Computed values

A Ga atom (bonded to 5 O; 3.50 Å from the defect) at interstitial H (charge -1; as H on metal; nearest metals Zn at 1.8 Å, In at 1.8 Å, Zn at 3.0 Å, Ga at 3.0 Å and In at 3.0 Å) in amorphous phase of In-Ga-Zn-O with 2:1:2 cation stoichiometry was studied in HSE06 on r²SCAN geometries (remark: such values missed their lab check; a learned potential made the glass; usually not the lowest form at this charge; includes a lasting rearrangement of the glass), where its nuclear quadrupole coupling constant C_Q of ⁷¹Ga equals 11.0 MHz. Within r²SCAN, a Ga atom (bonded to 4 O; 3.60 Å from the defect) at interstitial H (charge +1; as a hydroxyl; nearest metals Ga at 2.3 Å, Zn at 2.5 Å, In at 2.6 Å, In at 2.9 Å and Ga at 2.9 Å) in amorphous phase of In-Ga-Zn-O with 1:3:6 cation stoichiometry (remark: such values missed their lab check; a learned potential made the glass) is found to have a nuclear quadrupole coupling constant C_Q of ⁷¹Ga of 22.3 MHz and an EFG asymmetry parameter η of 0.23. A Ga atom (bonded to 4 O; 3.86 Å from the defect) at an O vacancy (charge 0; the missing O was bonded to 4 Ga; nearest metals Ga at 1.3 Å, Ga at 1.6 Å, Ga at 2.3 Å, Ga at 2.3 Å and Ga at 3.4 Å) in a-In-Ga-O (cation ratio In:Ga = 1:5) was studied in HSE06 on r²SCAN geometries (remark: such values missed their lab check; a learned potential made the glass), where its nuclear quadrupole coupling constant C_Q of ⁷¹Ga equals -11.9 MHz. Within r²SCAN, a Ga atom (bonded to 4 O at 1.83 to 1.92 Å) in amorphous InGaZnO4 (cooled at 3 K/ps) (defect-free, quenched sample 1) (remark: such values missed their lab check; a learned potential made the glass) is found to have a nuclear quadrupole coupling constant C_Q of ⁷¹Ga of 15.9 MHz and an EFG asymmetry parameter η of 0.67. A Ga atom (neighbours O at 1.93, 1.94, 1.98 and 1.98 Å; H at 1.74 Å; nearest metal In at 3.12 Å; 1.58 Å from the defect) at an O vacancy holding one H (charge +1; as H on metal; the missing O was bonded to 2 In and 1 Ga; nearest metals Ga at 1.6 Å, In at 2.2 Å, In at 2.6 Å, In at 3.2 Å and In at 3.6 Å) in amorphous phase of In-Ga-Zn-O with 3:1:1 cation stoichiometry was studied in r²SCAN (remark: such values missed their lab check; a learned potential made the glass), where its nuclear quadrupole coupling constant C_Q of ⁷¹Ga equals 12.7 MHz and its EFG asymmetry parameter η equals 0.41. Within LAK on r²SCAN geometries, a Ga atom (with a share of the trapped electrons; neighbours O at 1.89, 1.90 and 1.95 Å; nearest metal In at 2.62 Å; 3.42 Å from the defect) at interstitial H (charge -1; as a hydroxyl; nearest metals Ga at 2.3 Å, Ga at 2.6 Å, Ga at 2.7 Å, In at 2.8 Å and Ga at 3.1 Å) in amorphous In-Ga oxide (In:Ga = 1:2) (remark: such values missed their lab check; a learned potential made the glass; metals trap two of the electrons, and in HSE06 such forms are almost never as stable as charge +1; includes a lasting rearrangement of the glass) is found to have a nuclear quadrupole coupling constant C_Q of ⁷¹Ga of -29.5 MHz and an EFG asymmetry parameter η of 0.38. A Ga atom (bonded to 5 O; 3.36 Å from the defect) at interstitial H (charge -1; as H on metal; nearest metals Ga at 1.5 Å, Ga at 2.7 Å, Ga at 2.9 Å, Ga at 3.1 Å and Ga at 3.4 Å) in amorphous Ga2O3 was studied in LAK on r²SCAN geometries (remark: such values missed their lab check; a learned potential made the glass; usually not the lowest form at this charge), where its nuclear quadrupole coupling constant C_Q of ⁷¹Ga equals -10.9 MHz. Within r²SCAN, a Ga atom (bonded to 5 O; 3.81 Å from the defect) at an O vacancy (charge 0; the missing O was bonded to 2 In and 1 Ga; nearest metals In at 2.2 Å, In at 2.3 Å, Ga at 2.9 Å, In at 3.0 Å and Zn at 3.4 Å) in amorphous phase of In-Ga-Zn-O with 2:3:1 cation stoichiometry (remark: such values missed their lab check; a learned potential made the glass; it may ionize in a larger cell) is found to have a nuclear quadrupole coupling constant C_Q of ⁷¹Ga of 13.5 MHz and an EFG asymmetry parameter η of 0.41. Within HSE06 on r²SCAN geometries, a Ga atom (bonded to 4 O; 2.86 Å from the defect) at an O vacancy holding two H (charge +2; as one H on metal and a hydroxyl; the missing O was bonded to 2 Ga and 2 Zn; nearest metals Ga at 1.8 Å, Zn at 2.6 Å, Zn at 2.9 Å, Ga at 3.0 Å and Zn at 3.1 Å) in amorphous Ga-Zn oxide (Ga:Zn = 1:1) (remark: such values missed their lab check; a learned potential made the glass) is found to have a nuclear quadrupole coupling constant C_Q of ⁷¹Ga of -17.8 MHz. Within HSE06 on r²SCAN geometries, a Ga atom (bonded to 4 O; 3.41 Å from the defect) at interstitial H (charge -1; as H on metal; nearest metals Ga at 1.6 Å, Ga at 2.4 Å, In at 2.4 Å, Zn at 2.5 Å and Zn at 3.2 Å) in amorphous phase of In-Ga-Zn-O with 1:1:2 cation stoichiometry (remark: such values missed their lab check; a learned potential made the glass; usually not the lowest form at this charge; the sign means little, as η is near 1) is found to have a nuclear quadrupole coupling constant C_Q of ⁷¹Ga of -8.6 MHz. A Ga atom (bonded to 5 O at 1.85 to 1.99 Å) in amorphous phase of In-Ga-Zn-O with 2:1:1 cation stoichiometry (quenched, defect-free, sample ID 6) was studied in HSE06 on r²SCAN geometries (remark: such values missed their lab check; a learned potential made the glass), where its nuclear quadrupole coupling constant C_Q of ⁷¹Ga equals 8.2 MHz. Within HSE06 on r²SCAN geometries, a Ga atom (bonded to 4 O; 3.90 Å from the defect) at an O vacancy holding two H (charge 0; as two H on metals; the missing O was bonded to 2 In and 1 Ga; nearest metals Ga at 1.9 Å, In at 2.1 Å, In at 2.2 Å, Ga at 3.6 Å and In at 3.7 Å) in a-In-Ga-O (cation ratio In:Ga = 1:1) (remark: such values missed their lab check; a learned potential made the glass) is found to have a nuclear quadrupole coupling constant C_Q of ⁷¹Ga of 26.5 MHz. Within r²SCAN, a Ga atom (with a share of the trapped electrons; neighbours O at 1.86, 1.90 and 1.98 Å; nearest metal In at 2.62 Å; 3.84 Å from the defect) at interstitial H (charge -1; as a hydroxyl; nearest metals Zn at 2.4 Å, Zn at 2.5 Å, In at 2.6 Å, In at 2.6 Å and In at 2.7 Å) in amorphous phase of In-Ga-Zn-O with 2:1:3 cation stoichiometry (remark: such values missed their lab check; a learned potential made the glass; metals trap two of the electrons, and in HSE06 such forms are almost never as stable as charge +1; includes a lasting rearrangement of the glass) is found to have a nuclear quadrupole coupling constant C_Q of ⁷¹Ga of 26.8 MHz and an EFG asymmetry parameter η of 0.20. A Ga atom (bonded to 4 O at 1.82 to 1.93 Å) in amorphous phase of In-Ga-Zn-O with 1:1:4 cation stoichiometry (quenched, defect-free, sample ID 3) was studied in HSE06 on r²SCAN geometries (remark: such values missed their lab check; a learned potential made the glass), where its nuclear quadrupole coupling constant C_Q of ⁷¹Ga equals 13.5 MHz. A Ga atom (bonded to 4 O at 1.85 to 1.88 Å) in amorphous phase of In-Ga-Zn-O with 2:2:1 cation stoichiometry (quenched, defect-free, sample ID 2) was studied in r²SCAN with semicore states (remark: such values missed their lab check; a learned potential made the glass), where its nuclear quadrupole coupling constant C_Q of ⁷¹Ga equals 17.0 MHz. Within HSE06 on r²SCAN geometries, a Ga atom (bonded to 5 O; 3.12 Å from the defect) at an O vacancy (charge +2; the missing O was bonded to 3 In and 1 Ga; nearest metals In at 2.2 Å, Ga at 2.3 Å, In at 2.3 Å, In at 2.8 Å and Ga at 3.1 Å) in amorphous In-Ga oxide (In:Ga = 3:1) (remark: such values missed their lab check; a learned potential made the glass) is found to have a nuclear quadrupole coupling constant C_Q of ⁷¹Ga of 15.8 MHz. Within r²SCAN, a Ga atom (bonded to 4 O; 3.41 Å from the defect) at interstitial H (charge -1; as H on metal; nearest metals Zn at 1.6 Å, Zn at 1.8 Å, Zn at 2.8 Å, Zn at 3.2 Å and Ga at 3.3 Å) in amorphous Ga-Zn oxide (Ga:Zn = 1:2) (remark: such values missed their lab check; a learned potential made the glass; usually not the lowest form at this charge; includes a lasting rearrangement of the glass) is found to have a nuclear quadrupole coupling constant C_Q of ⁷¹Ga of -9.6 MHz and an EFG asymmetry parameter η of 0.22. A Ga atom (bonded to 4 O; 3.25 Å from the defect) at an O vacancy (charge +2; the missing O was bonded to 2 In and 1 Ga; nearest metals Ga at 2.0 Å, Ga at 2.4 Å, In at 2.4 Å, In at 3.0 Å and Ga at 3.0 Å) in amorphous phase of In-Ga-Zn-O with 1:3:2 cation stoichiometry was studied in HSE06 on r²SCAN geometries (remark: such values missed their lab check; a learned potential made the glass; includes a lasting rearrangement of the glass), where its nuclear quadrupole coupling constant C_Q of ⁷¹Ga equals 27.5 MHz. A Ga atom (bonded to 4 O at 1.83 to 1.91 Å) (the higher in coupling of 2 such) in a-Ga-Zn-O (cation ratio Ga:Zn = 2:1) (quenched, defect-free, sample ID 2) was studied in r²SCAN with semicore states (remark: such values missed their lab check; a learned potential made the glass), where its nuclear quadrupole coupling constant C_Q of ⁷¹Ga equals -15.8 MHz. Within r²SCAN, a Ga atom (bonded to 5 O; to 4 O without the defect; 3.45 Å from the defect) at an O vacancy holding one H (charge +1; as H on metal; the missing O was bonded to 2 In and 1 Zn; nearest metals In at 2.0 Å, Zn at 2.1 Å, In at 2.1 Å, Ga at 3.5 Å and In at 3.5 Å) in amorphous phase of In-Ga-Zn-O with 4:2:3 cation stoichiometry (remark: such values missed their lab check; a learned potential made the glass; the sign means little, as η is near 1) is found to have a nuclear quadrupole coupling constant C_Q of ⁷¹Ga of 17.5 MHz and an EFG asymmetry parameter η of 0.91. A Ga atom (bonded to 4 O; 3.35 Å from the defect) at an O vacancy holding two H (charge 0; as two H on metals; the missing O was bonded to 1 In and 2 Ga; nearest metals Ga at 2.1 Å, Ga at 2.4 Å, In at 2.5 Å, Ga at 2.9 Å and Ga at 3.3 Å) in amorphous In-Ga-Zn oxide (In:Ga:Zn = 1:4:1) was studied in HSE06 on r²SCAN geometries (remark: such values missed their lab check; a learned potential made the glass; the sign means little, as η is near 1), where its nuclear quadrupole coupling constant C_Q of ⁷¹Ga equals 18.6 MHz. A Ga atom (bonded to 5 O at 1.90 to 2.04 Å) in a-In-Ga-O (cation ratio In:Ga = 2:1) (quenched, defect-free, sample ID 2) was studied in HSE06 on r²SCAN geometries (remark: such values missed their lab check; a learned potential made the glass), where its nuclear quadrupole coupling constant C_Q of ⁷¹Ga equals 19.9 MHz.